Task: estimate the HISS result for Pt3Cu4Sn (P-1).
Answer: density of states within about 0.4 eV of the Fermi level 0.217 states/eV per atom

Q: What does DFT-PBEsol give for SmMn₆Ge₆ (#191) (remark: doubtful)?
A: The density of states within about 0.4 eV of the Fermi level is 1.138 states/eV per atom, the spin polarisation near the Fermi level is -32.00 % and the largest spin moment on one atom is 5.412 μB.

Q: What does DFT-r2SCAN give for Ba_{Sr} in Sr₂MgAg (#225) (substitution level 1/16)?
A: The density of states within about 0.4 eV of the Fermi level is 0.794 states/eV per atom.

Q: What does AM05 give for V_{Mg}⁰ (next to 10 Mg, 1 Si and 1 Zn) in Mg₁₄ZnSi (#187) (32-atom simulation cell)?
A: The density of states within about 0.4 eV of the Fermi level is 0.409 states/eV per atom.

Task: estimate the vdW-DF2 result for AuTlSb (#33).
Answer: density of states within about 0.4 eV of the Fermi level 0.386 states/eV per atom

Task: estimate the DFT (LDA) result for Sn_{Ti} in cubic Laves phase TiCr₂ (substitution level 1/8).
Answer: density of states within about 0.4 eV of the Fermi level 0.745 states/eV per atom

Task: estimate the N12 result for LaIr2Si2 (Fmmm).
Answer: density of states within about 0.4 eV of the Fermi level 0.410 states/eV per atom

Q: What does DFT-PBEsol give for V_{Zn}⁰ in Sc₅Pd₄Zn (#123) (40-atom simulation cell)?
A: The density of states within about 0.4 eV of the Fermi level is 0.768 states/eV per atom.

Task: estimate the AM05 result for Bi_{In} in In₂AlTe₄ (#121) (substitution level 1/8).
Answer: density of states within about 0.4 eV of the Fermi level 0.240 states/eV per atom

Q: What does r2SCAN+rVV10 give for La_{Ti} (6-fold site) in Ti₃C₂Si MAX phase (16.7% La doping)?
A: The density of states within about 0.4 eV of the Fermi level is 0.255 states/eV per atom.

Q: What does optB88-vdW give for Sn substituting for Al in RuNiGaAl (Pmmm) (1 in 8)?
A: The density of states within about 0.4 eV of the Fermi level is 0.381 states/eV per atom.

Task: estimate the DFT-r2SCAN result for Y_{La} (site 1 of 2) in CaLa₂Ir (#160) (substitution level 1/14).
Answer: density of states within about 0.4 eV of the Fermi level 0.953 states/eV per atom

Task: estimate the r2SCAN+rVV10 result for a neutral Se vacancy (site 2 of 2) in PdNi3Se6 (R3) (30-atom cell).
Answer: density of states within about 0.4 eV of the Fermi level 0.587 states/eV per atom

Q: What does DFT-r2SCAN give for Hf₃TaN₄ (#25)?
A: The density of states within about 0.4 eV of the Fermi level is 0.308 states/eV per atom.

Q: What does DFT-PBEsol give for Co_{Pt} (6-fold site) in CaCu5-type SrPt₅ (substitution level 1/30)?
A: The density of states within about 0.4 eV of the Fermi level is 0.750 states/eV per atom, the spin polarisation near the Fermi level is -9.57 % and the largest spin moment on one atom is 1.730 μB.

Task: estimate the TPSS result for Y_{Nb} in 2H-NbS₂ (substitution level 1/8) (remark: doubtful: the cells may differ in a second way, such as a distortion that only some of them made, so their differences needn't come from the stated change).
Answer: density of states within about 0.4 eV of the Fermi level 0.586 states/eV per atom